Simulation summary

PBEsol predicts that lead metastannate (R-3c) (at 6 GPa) has a H − H(Fd-3m) of -148.8 meV per atom.